Calculated properties

| crystal | symmetry | case | functional | remark | result |
|---|---|---|---|---|---|
| hexagonal AlBN₂ | P6̄m2, no. 187 | pressure: 1.5 GPa | PET-MAD-S 1.6+D3(BJ) (machine-learned potential) | - | lowest optical phonon at the zone centre (negative if imaginary) -238.9 cm⁻¹ |
| tetragonal HfSi₅N₈ | I4̄, no. 82 | - | DFT-PBE | - | lowest optical phonon at the zone centre (negative if imaginary) 73.73 cm⁻¹; mean electronic relative permittivity 5.284 |
| trigonal ordered AlAs₀.₅Sb₀.₅ | P3m1, no. 156 | - | PET-MAD-S 1.6 (machine-learned potential) | - | lowest optical phonon at the zone centre (negative if imaginary) 64.60 cm⁻¹ |
| hexagonal GaBNAs | P6̄m2, no. 187 | under uniaxial strain of +2% in the [112̄0] direction, other dimensions fixed | PBE+D3(BJ) | - | lowest optical phonon at the zone centre (negative if imaginary) 19.52 cm⁻¹ |
| trigonal lanthanum lutetium oxide | P3m1, no. 156 | - | PET-OMat-S (machine-learned potential) | - | lowest optical phonon at the zone centre (negative if imaginary) 93.66 cm⁻¹ |
| MoS2 | - | sheet | DFT (LDA) | - | lowest optical phonon at the zone centre (negative if imaginary) 288.9 cm⁻¹ |
| Nb2Ir3Co3 | P-4m2 | - | MACE-MPA-0 (machine-learned potential) | - | lowest optical phonon at the zone centre (negative if imaginary) 104.3 cm⁻¹ |
| wurtzite indium antimonide | - | ε_[112̄0] = +1.2%, uniaxial | DFT-PBE | - | lowest optical phonon at the zone centre (negative if imaginary) 28.22 cm⁻¹ |
| monoclinic SnSiCO₆ | P2, no. 3 | - | SevenNet-0+D3(BJ) (machine-learned potential) | - | lowest optical phonon at the zone centre (negative if imaginary) -158.3 cm⁻¹ |
| trigonal HgCdSeTe | P3m1, no. 156 | - | Stillinger-Weber (force field) | - | lowest optical phonon at the zone centre (negative if imaginary) 52.10 cm⁻¹ |
| tetragonal barium disulfide | I4/mmm, no. 139 | - | MACE-MPA-0+D3(BJ) (machine-learned potential) | doubtful: it relaxed to a cell whose proportions differ from the given one's by over 8% | lowest optical phonon at the zone centre (negative if imaginary) -50.89 cm⁻¹ |
| anatase (titanium dioxide) | - | ε_[001] = +1.2%, uniaxial | GFN1-xTB (tight binding) | - | lowest optical phonon at the zone centre (negative if imaginary) -96.62 cm⁻¹ |
| monoclinic TaNbSe₅ | P2/m, no. 10 | - | MACE-MPA-0 (machine-learned potential) | - | lowest optical phonon at the zone centre (negative if imaginary) 13.05 cm⁻¹ |
| half-Heusler titanium cobalt antimonide | - | - | rev-vdW-DF2 | - | lowest optical phonon at the zone centre (negative if imaginary) 229.9 cm⁻¹ |
| cubic sodium phosphide | Fm3̄m, no. 225 | in the Na₃As lattice | DFT-r2SCAN | - | lowest optical phonon at the zone centre (negative if imaginary) 94.01 cm⁻¹ |
| hexagonal yttrium disilicide | - | under biaxial strain of +1% in the (0001) plane | PET-OMAD-S (machine-learned potential) | - | lowest optical phonon at the zone centre (negative if imaginary) 165.0 cm⁻¹ |
| cubic Ag₂CdPb | Fm3̄m, no. 225 | - | DFT-PBEsol | - | lowest optical phonon at the zone centre (negative if imaginary) 69.54 cm⁻¹ |
| TlBiS2 | R-3m | +1.5% biaxial strain in the (0001) plane, other dimensions held | PET-OMat-S (machine-learned potential) | - | lowest optical phonon at the zone centre (negative if imaginary) 33.33 cm⁻¹ |
| NaCuH2O2 | Pm | - | SevenNet-l3i5 (machine-learned potential) | - | lowest optical phonon at the zone centre (negative if imaginary) 59.69 cm⁻¹ |
| tetragonal W₂SiC | P4/mmm, no. 123 | in the Ta₂SiC lattice | PET-OMAD-S (machine-learned potential) | - | lowest optical phonon at the zone centre (negative if imaginary) -161.1 cm⁻¹ |
| orthorhombic ordered TaSi₀.₅Ge₀.₅ | Pmm2, no. 25 | ε_[010] = +1.5%, uniaxial | PET-OMAD-S (machine-learned potential) | - | lowest optical phonon at the zone centre (negative if imaginary) 117.6 cm⁻¹ |
| tetragonal Ba₂BiTaO₆ | I4/m, no. 87 | ε_[001] = +1.2%, uniaxial | DFT-r2SCAN | - | lowest optical phonon at the zone centre (negative if imaginary) 35.86 cm⁻¹ |
| orthorhombic ordered Si₀.₅Ge₀.₅ | Pmm2, no. 25 | under biaxial strain of -1.5% in the (001) plane | GFN1-xTB (tight binding) | - | lowest optical phonon at the zone centre (negative if imaginary) 57.88 cm⁻¹ |
| InGaN2 | R3m | - | PET-OMAD-S (machine-learned potential) | - | lowest optical phonon at the zone centre (negative if imaginary) 101.3 cm⁻¹ |
| hexagonal Zr₄AlCd | P6̄m2, no. 187 | - | PET-OMAD-S (machine-learned potential) | - | lowest optical phonon at the zone centre (negative if imaginary) 63.64 cm⁻¹ |
| orthorhombic YZnIn | Imma, no. 74 | - | DFT-PBEsol | - | lowest optical phonon at the zone centre (negative if imaginary) 50.87 cm⁻¹ |
| monoclinic Ti₂NbVO₈ | Cm, no. 8 | - | PET-OMat-S+D3(BJ) (machine-learned potential) | - | lowest optical phonon at the zone centre (negative if imaginary) 88.67 cm⁻¹ |
| hexagonal AlBNAs | P6̄m2, no. 187 | pressure: 3 GPa | PBE+D3(BJ) | - | lowest optical phonon at the zone centre (negative if imaginary) -120.0 cm⁻¹ |
| rhombohedral Mn₂Fe₄CdGe | R3̄m, no. 166 | - | MACE-MPA-0 (machine-learned potential) | - | lowest optical phonon at the zone centre (negative if imaginary) 88.63 cm⁻¹ |
| orthorhombic lithium orthotantalate | Pmn2₁, no. 31 | - | DFT-r2SCAN | - | lowest optical phonon at the zone centre (negative if imaginary) 92.07 cm⁻¹; mean electronic relative permittivity 2.977; long-wavelength refractive index (mean over directions) 1.726 |
| cubic Nb₄Ge₃C | P4̄3m, no. 215 | - | PET-MAD-S 1.6 (machine-learned potential) | - | lowest optical phonon at the zone centre (negative if imaginary) -39.90 cm⁻¹ |
| orthorhombic ZrTiMo₂Si₄ | Pmm2, no. 25 | - | PET-OMat-S (machine-learned potential) | - | lowest optical phonon at the zone centre (negative if imaginary) -49.58 cm⁻¹ |